DFT results

Q: What does HSE06 on r²SCAN geometries give for an O atom (neighbours Zn at 1.90 Å (which has 4 O), Zn at 1.95 Å (4 O), In at 2.08 Å (5 O), Zn at 2.15 Å (3 O); 3.63 Å from the defect) at an O vacancy holding one H (charge +1; as H on metal; the missing O was bonded to 2 In and 1 Ga; nearest metals Ga at 1.9 Å, In at 2.4 Å, In at 2.9 Å, Zn at 3.3 Å and Zn at 4.0 Å) in InGaZnO4 (amorphous, low density, 4.75 g/cm³) (remark: such values missed their lab check; a learned potential made the glass; the sign means little, as η is near 1)?
A: The nuclear quadrupole coupling constant C_Q of ¹⁷O is -2.52 MHz and the electric-field-gradient (EFG) asymmetry η is 0.93.